Simulation summary

We ran vdW-DF3-opt1 on calcium palladium oxide (Ca2PdO4) (space group Cmmm) (remark: without LO-TO splitting) and found that its maximum zone-center phonon frequency (no LO-TO splitting) is 521 1/cm.